Calculated properties

We ran HSE06 on a Hf atom (bonded to 5 O at 2.01 to 2.28 Å and 1 N at 2.25 Å; 1.1 Å into the amorphous HfO2 from the interface at the N face (000-1) of GaN) in a stack of HfO$_{2}$/GaN(0001) interface (remark: one small model of the interface) and found that its IAO partial charge on Hf in the ground state is 1.49 e.
We ran r2SCAN with a full core hole on an O atom (neighbours Zn at 1.96 Å (which has 4 O), In at 2.11 Å (5 O), In at 2.13 Å (5 O), Zn at 2.32 Å (4 O)) in low-density amorphous InGaZnO$_{4}$ (4.75 g/cm³) (no defects, quench #3, broadening = 1 eV, energy calibrated to expt. ZnO peak) (remark: such values missed their lab check; a learned potential made the glass) and found that its oxygen K-edge XAS onset (0.25 Mb cross-section threshold) is 531.61 eV, its center of mass of the O K-edge XAS spectrum between 528 and 548 eV is 538.19 eV, its oxygen K-edge absorption peak energy (1st of 2 peaks) is 534.5 eV and its O K-edge NEXAFS peak energy (2nd peak out of 2) is 545.2 eV.
We ran ωB97M-V//ωB97X-D3(BJ) on the gas-phase dissociation GaMe2(iBu)⁺ → GaMe(iBu)⁺ + CH3 (remark: not checked against measurements) and found that its ΔE$_{diss}$(0 K) is 0.83 eV.
When gaseous Nb(OEt)2 (name: diethoxoniobium) is calculated with ωB97M-V//ωB97X-D3(BJ), the Nb 5s character of the vertically ionized orbital is 57 %, the Nb 4d character of the vertically ionized orbital is 37 % and the rms radius of the hole orbital for vertical ionization is 1.8 Å.
When the reaction S(g) → S(surface) on S-covered Mo(100) at a coverage of 1.3 S atoms/nm², starting from the clean surface (surface area of 0.79 nm² per cell) is calculated with r2SCAN+rVV10 (remark: this method missed its lab check; a rebuilt layer, which a real surface needn't reach; r2SCAN+rVV10's magnetism here may be an artefact), the mean energy of reaction for building up this coverage from zero is -6.84 eV.
We ran r2SCAN with semicore states on an O atom (bonded to 4 In at 2.15 to 2.21 Å) in amorphous phase of In-Ga-Zn-O with 10:1:1 cation stoichiometry (undefected host, quenched structure no. 1) (remark: such values missed their lab check; a learned potential made the glass) and found that its C_Q(¹⁷O) is 2.03 MHz.
When LaB6 (space group Pm-3m) (r2SCAN structure) is calculated with PBEsol, the Fermi velocity averaged over the Fermi surface is 9.78 ×10⁵ m/s.
When a Cl atom (bonded to 3 Ru of the surface) of the adsorbed product of the step HfCl4 → HfCl3* + Cl* on O-precovered Ru(0001) (0.25 ML, hcp sites, 2×2) (θ = 0.99 nm⁻²) is calculated with r2SCAN+rVV10 (remark: the product may have lower forms), the shortest adsorbate–surface Cl–Ru distance is 2.46 Å, the maximum bond length r$_{max}$(Cl–Ru_surf) is 2.51 Å and the vertical distance above the highest heavy atom of the adsorbate-free surface is 0.8 Å.
When an O atom (bonded to 1 Si at 1.63 Å and 2 Hf at 2.20 to 2.24 Å; 0.6 Å into the amorphous SiO2 from the SiO2/HfO2 interface nearest the channel's lower face) in a stack of Si(001) channel with Al-doped HfO$_{2}$/SiO$_{2}$ as gate dielectric is calculated with r2SCAN ΔSCF on HSE06 geometries (remark: atoms' shifts narrowly missed their lab check; one small model of the interface), the O 1s XPS chemical shift referenced to the mean line in the interior of the amorphous SiO$_{2}$ above the channel is -0.34 eV.
When the breaking of the Si-O bond in a cluster model of SiO$_{2}$, Si(OSiH$_{3}$)(OH)F-OSiH$_{3}$, on reaction with H$_{3}$PO$_{4}$ in the aqueous phase (3 additional explicit H₂O, etchant at 1 mol L⁻¹, associative reaction path) is calculated with ωB97M-V/C-PCM//B3LYP-D4 (remark: this method missed its lab check), the complexation free energy at 25 °C (reactant complex minus separated reactants) is 13.2 kJ/mol, the ΔG of the first intermediate (adduct) vs. separated reactants at 25 °C is 42.7 kJ/mol, the ΔG(separated reactants → TS2) at 25 °C (H transfer) is 58.7 kJ/mol, the relative free energy at 25 °C of the adduct formed as the second intermediate, with the sum of the isolated reactants set to zero is 54.9 kJ/mol, the Gibbs free energy of TS3 (Si-O bond cleavage) relative to the separated reactants at 25 °C is 56.8 kJ/mol and the G$_{rel}$ of the product complex (25 °C, reference: infinitely separated reactants) is 27.3 kJ/mol.
When an O atom (bonded to 1 In, 1 Ga and 1 Zn at 1.83 to 2.11 Å) in amorphous phase of In-Ga-Zn-O with 2:1:1 cation stoichiometry (undefected host, quenched structure no. 4) is calculated with r2SCAN with semicore states (remark: such values missed their lab check; a learned potential made the glass), the C_Q(¹⁷O) is -4.50 MHz.
We ran ωB97M-V//PBE0-D3(BJ) on the gas-phase reaction RhCp(CO)(N2) → RhCp(CO) + N2 (remark: not checked against measurements; a ground state's spin is unsure) and found that its DH_298 (bond dissociation enthalpy) is 93.6 kJ/mol, its ΔG (298 K, 1 bar) is 49 kJ/mol, its ΔG (500 K, 1 bar) is 18 kJ/mol and its ΔG (700 K, 1 bar) is -12 kJ/mol.
We ran r2SCAN+rVV10 on the reaction [C2H2N3]* + MoCl5 → Cl* + [C2H2N3]MoCl4 at a full inhibitor layer of 1,2,4-triazole (bound by triazole + NH2* → C2H2N3* + NH3; 3.4 per nm²), less one molecule per cell, on amorphous Si$_{3}$N$_{4}$ film surface with NH$_{2}$ and NH site densities of 4.3 and 4.3 nm⁻², respectively (A = 1.16 nm² per cell) (remark: not checked against measurements; its edge-sharing tetrahedra may be unusually reactive; one patch of a glass that a learned potential made; the slab has a lower form) and found that its E$_{TS}$ − E(separated reactants) is 0.40 eV, its energy barrier with respect to the adsorbed state is 2.02 eV, its reaction energy to the adsorbed products, relative to the separated reactants is -0.52 eV and its reaction energy from the separated reactants to the separated products is 0.23 eV.
When a surface Al atom (bonded to 2 F and O, and to 2 F of the adsorbate; 0.9 Å below the adsorbate-free surface's top heavy atom) beside reacted NF3 (split into NO (with O from the slab, with no bond to the surface) and 3 × F (on Al)) on F-terminated amorphous Al$_{2}$O$_{3}$ (7.2 F nm⁻²) (θ = 0.90 nm⁻²) is calculated with r2SCAN on r2SCAN+rVV10 geometries (remark: one small patch, and a learned potential made the glass; the surface is metastable, as it has a lower form; other products may be lower), the Bader charge on Al in the ground state is 2.53 e and the Q$_{Bader}$ of Al (final state, incl. core-hole charge) is 3.05 e.
We ran LDA on a 5-layer stack of WSe2 in AbA BcB AbA BaB CbC stacking (sites lettered from the bottom, anions in capitals) (remark: not checked against measurements) and found that its computed VBM–CBM gap is 0.95 eV.
When an O atom (bonded to 1 In and 2 Ga; 3.29 Å from the defect) at interstitial H (charge +1; as a hydroxyl; nearest metals In at 2.6 Å, Ga at 2.6 Å, In at 2.7 Å, Ga at 2.7 Å and Ga at 3.0 Å) in amorphous In-Ga-Zn oxide (In:Ga:Zn = 2:2:1) is calculated with r²SCAN (remark: not checked against measurements; a learned potential made the glass; without the cell's charged background, about 0.2 eV higher per unit of positive charge; with the core hole its sign may differ), the O 1s binding energy shift without final-state effects, relative to the O average in the defect-free film is 0.62 eV and the initial-state chemical shift of the O 1s XPS binding energy from the same atom's defect-free value is 0.09 eV.